First-principles data

Within HSE06 on r2SCAN geometries, an O atom (bonded to 2 In and 2 Ga at 1.86 to 2.50 Å) in amorphous InGaZnO4 (cooled at 270 K/ps) (defect-free, quenched sample 2) (remark: such values missed their lab check; a learned potential made the glass) is found to have a quadrupole coupling C_Q of ¹⁷O of 3.73 MHz.

Within r2SCAN, an O atom (bonded to 2 In and 2 Zn; 3.64 Å from the defect) (the higher in coupling of 2 such) at an O vacancy holding one H (charge -1; as H on metal; the missing O was bonded to 1 In, 1 Ga and 1 Zn; nearest metals In at 1.7 Å, In at 2.0 Å, In at 2.3 Å, Zn at 2.3 Å and Zn at 3.7 Å) in In-Ga-Zn oxide (amorphous, 5:1:6 metal atomic ratio) (remark: such values missed their lab check; a learned potential made the glass; the structure isn't a minimum in HSE06; metals trap two of the electrons, and in HSE06 such forms are almost never as stable as charge +1) is found to have a quadrupole coupling C_Q of ¹⁷O of -3.23 MHz and a field-gradient asymmetry η of 0.47.

An O atom (bonded to 1 In, 2 Ga and 1 Zn; 3.27 Å from the defect) at an O vacancy (charge +2; the missing O was bonded to 1 In and 2 Ga; nearest metals Ga at 1.7 Å, Ga at 2.1 Å, In at 2.8 Å, Zn at 3.0 Å and Ga at 3.4 Å) in In-Ga-Zn oxide (amorphous, 1:4:1 metal atomic ratio) was studied in LAK on r2SCAN geometries (remark: such values missed their lab check; a learned potential made the glass; the sign means little, as η is near 1), where its quadrupole coupling C_Q of ¹⁷O equals -2.26 MHz.

Within LAK on r2SCAN geometries, an O atom (bonded to 2 In and 2 Zn at 1.99 to 2.17 Å) in amorphous In-Ga-Zn oxide (In:Ga:Zn = 2:1:2) (defect-free, quenched sample 2) (remark: such values missed their lab check; a learned potential made the glass) is found to have a quadrupole coupling C_Q of ¹⁷O of -2.21 MHz.

Within r2SCAN, an O atom (bonded to 2 In and 2 Ga; 4.00 Å from the defect) at interstitial H (charge +1; as a hydroxyl; nearest metals Ga at 2.4 Å, Zn at 2.8 Å, In at 2.8 Å, In at 3.4 Å and In at 3.5 Å) in In-Ga-Zn oxide (amorphous, 2:3:1 metal atomic ratio) (remark: such values missed their lab check; a learned potential made the glass) is found to have a quadrupole coupling C_Q of ¹⁷O of -2.89 MHz and a field-gradient asymmetry η of 0.68.

An O atom (bonded to 2 In and 1 Ga at 1.95 to 2.25 Å) in amorphous ternary oxide containing indium and gallium in a mole ratio of 2 to 1 (pristine, quenched model 2) was studied in r2SCAN (remark: such values missed their lab check; a learned potential made the glass), where its quadrupole coupling C_Q of ¹⁷O equals -5.67 MHz and its field-gradient asymmetry η equals 0.59.

Within LAK on r2SCAN geometries, an O atom (bonded to 3 Ga; 2.73 Å from the defect) at an O vacancy holding one H (charge +1; as H on metal; the missing O was bonded to 3 Ga; nearest metals Ga at 1.7 Å, Ga at 1.9 Å, Ga at 2.5 Å, Ga at 3.1 Å and Ga at 3.5 Å) in amorphous Ga2O3 (remark: such values missed their lab check; a learned potential made the glass) is found to have a quadrupole coupling C_Q of ¹⁷O of 5.72 MHz.

An O atom (bonded to 1 In, 1 Ga and 2 Zn; 2.97 Å from the defect) at an O vacancy (charge +2; the missing O was bonded to 3 In; nearest metals In at 2.3 Å, In at 2.4 Å, In at 2.7 Å, Ga at 3.0 Å and Zn at 3.1 Å) in amorphous In-Ga-Zn oxide (In:Ga:Zn = 4:2:3) was studied in LAK on r2SCAN geometries (remark: such values missed their lab check; a learned potential made the glass; includes a lasting rearrangement of the glass), where its quadrupole coupling C_Q of ¹⁷O equals 2.94 MHz.

An O atom (bonded to 3 In and 1 Zn; 3.67 Å from the defect) at an O vacancy holding one H (charge -1; as H on metal; the missing O was bonded to 1 In and 3 Zn; nearest metals Zn at 1.8 Å, Zn at 2.1 Å, In at 2.2 Å, Zn at 2.4 Å and Zn at 3.3 Å) in amorphous ternary oxide containing indium and zinc in a mole ratio of 1 to 1 was studied in LAK on r2SCAN geometries (remark: such values missed their lab check; a learned potential made the glass; it may ionize in a larger cell; metals trap two of the electrons, and in HSE06 such forms are almost never as stable as charge +1), where its quadrupole coupling C_Q of ¹⁷O equals 2.48 MHz.

Within r2SCAN with semicore states, an O atom (bonded to 2 In and 1 Zn at 1.99 to 2.10 Å) in amorphous In-Zn oxide (In:Zn = 1:5) (defect-free, quenched sample 2) (remark: such values missed their lab check; a learned potential made the glass) is found to have a quadrupole coupling C_Q of ¹⁷O of -4.50 MHz.

Within r2SCAN, an O atom (bonded to 3 Ga at 1.83 to 2.00 Å) in amorphous ternary oxide containing gallium and zinc in a mole ratio of 2 to 1 (pristine, quenched model 1) (remark: such values missed their lab check; a learned potential made the glass) is found to have a quadrupole coupling C_Q of ¹⁷O of 5.56 MHz and a field-gradient asymmetry η of 0.31.

An O atom (bonded to 3 Ga; 3.51 Å from the defect) at an O vacancy (charge +2; the missing O was bonded to 3 Ga; nearest metals Ga at 1.7 Å, Ga at 2.1 Å, Ga at 2.2 Å, Ga at 2.4 Å and Ga at 3.2 Å) in amorphous ternary oxide containing indium and gallium in a mole ratio of 1 to 5 was studied in LAK on r2SCAN geometries (remark: such values missed their lab check; a learned potential made the glass), where its quadrupole coupling C_Q of ¹⁷O equals 5.47 MHz.

An O atom (bonded to 1 In, 1 Ga and 1 Zn at 1.81 to 2.11 Å) in amorphous In-Ga-Zn oxide (In:Ga:Zn = 1:1:4) (defect-free, quenched sample 1) was studied in r2SCAN (remark: such values missed their lab check; a learned potential made the glass), where its quadrupole coupling C_Q of ¹⁷O equals 3.84 MHz and its field-gradient asymmetry η equals 0.83.

An O atom (bonded to 2 Ga and 2 Zn; to 2 Ga and 1 Zn without the defect; 3.44 Å from the defect) at interstitial H (charge -1; as a hydroxyl; nearest metals Zn at 2.3 Å, Zn at 2.4 Å, Ga at 2.6 Å, Ga at 2.6 Å and Ga at 2.9 Å) in amorphous ternary oxide containing gallium and zinc in a mole ratio of 1 to 2 was studied in r2SCAN (remark: such values missed their lab check; a learned potential made the glass; metals trap two of the electrons, and in HSE06 such forms are almost never as stable as charge +1), where its quadrupole coupling C_Q of ¹⁷O equals 3.50 MHz and its field-gradient asymmetry η equals 0.39.

An O atom (bonded to 2 In and 1 Ga at 1.81 to 2.11 Å) in In-Ga-Zn oxide (amorphous, 1:2:1 metal atomic ratio) (pristine, quenched model 4) was studied in LAK on r2SCAN geometries (remark: such values missed their lab check; a learned potential made the glass), where its quadrupole coupling C_Q of ¹⁷O equals 4.13 MHz.

Within r2SCAN with semicore states, an O atom (bonded to 2 In and 2 Zn at 1.98 to 2.17 Å) (the lower in coupling of 2 such) in amorphous In-Ga-Zn oxide (In:Ga:Zn = 5:1:3) (defect-free, quenched sample 1) (remark: such values missed their lab check; a learned potential made the glass) is found to have a quadrupole coupling C_Q of ¹⁷O of -2.63 MHz.